CsCl-type RuAl(110) / about 10 Å of melt-quenched Ti3SiN4 / CsCl-type RuAl(110) junction, lowest-E of 3 small models, layers in order from the bottom up, parallel close-packed rows by DFT (r2SCAN) (remark: a learned potential made the glass) => net Bader charge per unit area of the lower RuAl -3.4 e/nm², Bader charge per area on the Ti$_3$SiN$_4$ (positive = electron deficit) 5.0 e/nm², upper-RuAl net Bader charge per unit area -1.6 e/nm²
CsCl-type RuAl(110) / MnP-type NiSi(010) junction, stacking from bottom to top, 9:4 coincidence cell, strain ≤ 2%, close-packed rows rotated by 9° from one crystal to the next by DFT (r2SCAN) (remark: an idealized interface; a lower structure may exist) => net Bader charge per unit area of the lower RuAl -0.3 e/nm², upper-NiSi net Bader charge per unit area 0.3 e/nm²
RuAl(110)/TiN(111)/RuAl(110) sandwich with CsCl-type RuAl and 11 atomic planes of N-terminated rock-salt TiN, bottom-up layer order, 6:10:6 surface meshes in the common cell, largest strain 1.6%, in-plane misorientation of close-packed rows 19° between layers 1 and 2 and 19° between layers 2 and 3 by DFT (r2SCAN) (remark: an idealized interface) => net Bader charge per unit area of the lower RuAl 8.1 e/nm², Bader charge per area on the TiN (positive = electron deficit) -16.0 e/nm², upper-RuAl net Bader charge per unit area 7.9 e/nm²
CsCl-type RuAl(110) / 4 atomic planes of Mo2N (fcc metal with ordered N in half of its octahedral holes)(001) / CsCl-type RuAl(110) junction, bottom-up layer order, 7:5:7 surface meshes in the common cell, largest strain 1.2%, in-plane misorientation of close-packed rows 9° between layers 1 and 2 and 9° between layers 2 and 3 by DFT (r2SCAN) (remark: an idealized interface) => net Bader charge per unit area of the lower RuAl 0.5 e/nm², Bader charge per area on the Mo$_2$N (positive = electron deficit) -1.0 e/nm², upper-RuAl net Bader charge per unit area 0.5 e/nm²